First-principles data

Formula & Theory & Minimum Pt distance at the step's foot [angstrom] & q$_B$ at the foot of the step [e] & Magnitude of the Hirshfeld spin moment at the step's foot [μ_B] \\
\hline
isolated Ag adatom on Pt(111) at an A step (square microfacet) & PBEsol & 2.72 & 0.26 & 0.00 \\